Simulation summary

At the DFT (r2SCAN) level, orthorhombic BeInF$_{3}$ [Pnma] shows an average QTAIM atomic volume of Be of 1.3 Å^3, an average QTAIM atomic volume of In of 25.2 Å^3 and an average QTAIM atomic volume of F of 15.4 Å^3.
According to DFT (r2SCAN), BiPdTeO6 [P-31c] has a net magnetization of 0.00 μ_B/atom.
According to r²SCAN+rVV10, NaAcPo2 [R-3m] has a formation energy relative to the convex hull of 0.0 meV atom⁻¹, a cohesive energy (E$_{coh}$) of 3.86 eV atom⁻¹, a theoretical density of 7.19 g/cm3 and a ΔE$_{f}$ with SOC of -1.297 eV atom⁻¹.
According to r²SCAN+rVV10, RbSb2F7 [P21/c] has a m$_{e}$* of 1.70 m_e.
At the DFT (r2SCAN) level, ScMg3Ag [Pnma] shows a calculated energy gap of 0.00 eV.
According to hybrid DFT (HSE06), triclinic K$_{2}$BiHCl$_{6}$ [P1] has a calculated energy gap of 4.85 eV.
According to r²SCAN+rVV10 shifted to the HSE06 gap, monoclinic CsRb$_{4}$P$_{4}$ [C2/m] has a zero-frequency electronic refractive index of 2.72, an optical dielectric constant of 7.40, a real refractive index (589 nm) of 2.19, an optical birefringence (λ → ∞) of 0.773, a double refraction for 589 nm light of 0.350 and a threshold energy for direct absorption of 1 per micrometer of 0.91 eV.
According to DFT (r2SCAN), orthorhombic Pd$_{8}$GaSb$_{2}$ [Immm] has an average QTAIM atomic volume of Pd of 16.7 Å^3, an average QTAIM atomic volume of Ga of 12.2 Å^3 and an average QTAIM atomic volume of Sb of 17.1 Å^3.
At the DFT (r2SCAN) level, monoclinic Y$_{4}$Ta$_{2}$In$_{3}$C$_{3}$ [C2/c] shows a plasma energy of 2.47 eV, a root-mean-square Fermi velocity of 3.60 ×10⁵ m/s, a ρ$_{0}$ × λ of 30.4 ×10⁻¹⁶ Ω m², a plasma frequency along the direction where it is lowest of 1.28 eV, a highest plasma frequency ω$_{p}$ in any direction of 2.90 eV and a best-axis ρλ of 22.3 ×10⁻¹⁶ Ω m².
According to r²SCAN+rVV10, orthorhombic Rb$_{2}$MgTlSb$_{2}$ [Ibam] has an abs. cross section per particle volume (small sphere in water, 400–700 nm) of 9.3 μm²/μm³ and an abs. cross section per particle volume (small sphere in water, 700–1350 nm) of 5.0 μm²/μm³.
According to r²SCAN+U, monoclinic BaNi$_{2}$F$_{8}$ [C2] has a mean Bader effective charge Q$_{B}$ of Ba of 1.78 e, a mean Bader effective charge Q$_{B}$ of Ni of 1.75 e and a mean Bader effective charge Q$_{B}$ of F of -0.66 e.
According to DFT (r2SCAN), Hf5In2C3 [R-3m] has a calculated E$_{gap}$ with SO coupling of 0.00 eV.
At the hybrid DFT (HSE06) level, trigonal TlMnAsI$_{6}$ [P312] shows a calculated energy gap of 2.36 eV.
According to r²SCAN+U, triclinic BiNiO(AsO$_{4}$) [P$\bar{1}$] has a net magnetization of 0.00 μ_B/atom.
According to DFT (r2SCAN), monoclinic Zr$_{2}$ON$_{2}$ [C2/m] has a VB1–VB2 splitting of 0.03 eV.
According to DFT (r2SCAN), La3Co7C2 [R-3m] has a stiffness coefficient c$_{11}$ of 225 GPa, a stiffness coefficient c$_{12}$ of 83.2 GPa, a stiffness coefficient c$_{13}$ of 63.5 GPa, a stiffness coefficient c$_{33}$ of 230 GPa, a stiffness coefficient c$_{44}$ of 39.3 GPa and a stiffness coefficient c$_{14}$ of 2.3 GPa.